LAK + Boltzmann transport predicts that Al2O3/RuAl(110) interface with a thin melt-quenched Al2O3 layer on CsCl-type RuAl (50×10¹⁸ atoms/m² layer, arithmetic mean of 2 samples, lateral supercell area 101 Å²) (remark: the same calculation in r2SCAN missed its lab check on pure metals; a learned potential made the layer) has a diffuseness 1 - p of electron scattering (share of drift momentum lost, 0 if specular) of 0.664, an added resistivity times thickness per surface of a thick film (averaged over current directions) of 7.27 μΩ cm nm, an added resistivity times thickness per surface of a thick film (current along [001]) of 3.34 μΩ cm nm and an added resistivity times thickness per surface of a thick film (current along [1-10]) of 11.21 μΩ cm nm.
optB88-vdW//PBE0-D3(BJ) predicts that the gas-phase reaction Ni(EtCp)2 → Ni(EtCp)(CH3) + cyclo[C(CH2)CHCHCHCH] (remark: the same calculation in ωB97M-V missed its lab check on main-group barriers; the saddle lies below the separated products; a bond opens before this saddle, over an unknown barrier) has an activation enthalpy at 298 K (one step) of 225.3 kJ/mol.
RPBE//rev-vdW-DF2 predicts that the CH2C adsorbate on the Si termination of hexagonal MoSi2(10-11) (remark: the same calculation in rev-vdW-DF2 missed its lab check) has a formation energy (against CH4(g) and H2(g)) of 2.62 eV.
B2GP-PLYP-D3(BJ)//ωB97X-D3(BJ) predicts that gaseous LaOBr (name: bromooxolanthanum) (remark: not checked against measurements) has a vertical ionization energy of 9.28 eV, an adiabatic ionization energy of 9.06 eV, a vertical electron affinity of 1.00 eV, an adiabatic electron affinity of 1.06 eV and an anion vertical detachment energy of 1.11 eV.
RPBE//rev-vdW-DF2 gives the reaction Ru(tmm)* + O* → Ru* + CH2C(CH2)CH2O* on Ru(10-11) (tmm: trimethylenemethane) (remark: this method puts whole depositions too far uphill) a reaction energy (each species adsorbed separately) of 1.15 eV.
r2SCAN predicts that a Ga atom (neighbours O at 1.85, 1.86 and 1.87 Å; nearest metal Zn at 2.87 Å; 3.91 Å from the defect) with the most spin in its sphere at an O vacancy (charge +1; the missing O was bonded to 2 Ga and 1 Zn; nearest metals Ga at 2.3 Å, Zn at 2.7 Å, Ga at 3.2 Å, Ga at 3.3 Å and Zn at 3.5 Å) in glassy InGaZnO4 (remark: a learned potential made the glass; this form is never the stable one in HSE06) has a net s spin on the atom (in its PAW sphere) of 0.069 electrons, a net p spin on the atom (in its PAW sphere) of 0.097 electrons and a net d spin on the atom (in its PAW sphere) of 0.006 electrons.
B2GP-PLYP-D3(BJ)//ωB97X-D3(BJ) gives the gas-phase reaction e + TiF(OH) → OH⁺ + TiF + 2e (remark: not checked against measurements) a thermochemical threshold energy at 0 K of 18.24 eV.
PBEsol predicts that interstitial Au in diamond cubic Si [Fd-3m] (charge +1) (remark: from a small supercell, whose images affect the defect strongly) has a distance from Au to Si (the 6 nearest Si) of 2.44 Å.
ωB97M(2) with measured sublimation enthalpies gives the reaction Rh(acac)(cod)(g) + 11 NH3(g) → Rh(s) + 11 HCN(g) + 2 CO(g) + 41/2 H2(g) (acac: acetylacetonate, cod: 1,5-cyclooctadiene) (remark: the same calculation in ωB97M-V missed its lab check) a reaction enthalpy at 298 K of 21.62 eV.
r2SCAN+rVV10 gives 4H hexagonal NdInO3 (stress-free, space group P31c) (remark: not checked against measurements; the 4H hexagonal cell is probably only metastable; the 4H hexagonal cell's phonons weren't tested) a shortest lattice constant of 5.743 Å, a middle lattice constant of 5.743 Å, a longest lattice constant of 10.331 Å, a volume per formula unit of 73.77 Å³ and a largest displacement from an ideal site of 1.10 Å.
scalar-relativistic r2SCAN gives the sulfur–iridium neutral-atom pair in isolation (different orbitals for different spins, lowest state found) an expectation value of S² (1.3 Å apart) of 0.76, an expectation value of S² (1.4 Å apart) of 0.76, an expectation value of S² (1.5 Å apart) of 0.76, an expectation value of S² (1.6 Å apart) of 0.77, an expectation value of S² (1.8 Å apart) of 3.78 and an expectation value of S² (2 Å apart) of 3.78.
HSE06 on r2SCAN+rVV10 geometries predicts that La dopant on the Hf site at the 180° (010) domain wall in orthorhombic Pca2_1 HfO2 (with the tetragonal pattern kept and the polar layers in register, at -1% biaxial strain across the polar axis, charge -1, defect at (0, 0, 0) of the non-polar parent's cell, one defect per 53 Å² of wall, wall moving with oxygen staying in its cation tetrahedron) (remark: not checked against measurements) has a barrier for the same area of wall without the defect of 0.193 eV.
rev-vdW-DF2 gives the reaction MoO* → Mo* + O* on Si-terminated Mo3Si(110) (remark: this method puts whole depositions too far uphill) a reaction energy (each species adsorbed separately) of 0.62 eV.
HSE06+rVV10 on r2SCAN+rVV10 geometries predicts that one Cd atom on a free-standing 1H-WSe2 monolayer with a top-bottom Se vacancy pair at the closest possible separation (remark: not checked against measurements) has a barrier to pass through the sheet from where it lands of 2.43 eV.
PBEsol on HSE06 geometries gives a substitutional Pt impurity at the Si site in beta-Si3N4 (-1 charge state, S = 1/2, symmetry close to C1) a net spin on all the N atoms of 0.45 electrons, a net spin on all the Pt atoms of 0.48 electrons and a net spin on all the Si atoms of 0.07 electrons.
r2SCAN predicts that an O atom (bonded to 1 In, 1 Ga and 2 Zn at 1.84 to 2.13 Å) in amorphous multicomponent oxide with In, Ga and Zn cations in a mole ratio of 3:1:2 (quenched, defect-free, sample ID 2) (remark: such values missed their lab check; a learned potential made the glass) has a quadrupole coupling C_Q of ¹⁷O of -2.23 MHz and a field-gradient asymmetry η of 0.21.